Simulation summary

PBEsol predicts that wurtzite ZnO containing 8.33 at.% cadmium relative to total cations ((0001) film, ε_xx = ε_yy = -1%, single SQS cell (Zn44Cd4O48), single ferroelectric domain) (remark: the same calculation in r2SCAN+rVV10 missed its lab check; the gap is narrow, which makes responses unsure) has a substrate-clamped piezoelectric constant d33,f in the out-of-plane direction of 5.20 pm/V.